Simulation summary

Crystal; Space group; Functional; Remark; Excess enthalpy over a mechanical mixture of C2/m SrBrI and C2/m SrClI [meV per atom]
BrCl₃I₄Sr₄; P1; rVV10; doubtful: the cell and its end members may not have kept one structure; 25.19